Simulation summary

According to r²SCAN, Fr2YAgF6 [Fm-3m] has a minimum Y–F interatomic distance of 2.17 Å, a minimum Ag–F interatomic distance of 2.47 Å and a minimum Fr–F interatomic distance of 3.29 Å.
At the r²SCAN level, Cs2Ba(SeO3)2 [No. 166] shows a minimum Se–O interatomic distance of 1.70 Å, a minimum Ba–O interatomic distance of 2.69 Å and a minimum Cs–O interatomic distance of 3.25 Å.